Simulation summary

CH$_3$ on 1 ML fcc-site H preadsorbed on Ru(0001), molecular adsorption, coverage 0.99 nm⁻² / rev-vdW-DF2 (remark: not checked against measurements; at best metastable, as a reacted form is lower in r2SCAN+rVV10) / binding energy to the surface (negative if bound): -1.22 eV
Ir(EtCp)(cod) adsorbed on Ir(111), cod: 1,5-cyclooctadiene / r2SCAN+rVV10//rev-vdW-DF2 (remark: the same calculation in rev-vdW-DF2 missed its lab check) / ΔE$_{ads}$ (negative for stable adsorption): -1.66 eV / energy of formation from Ir(s), CH$_4$(g) and H$_2$(g): 15.62 eV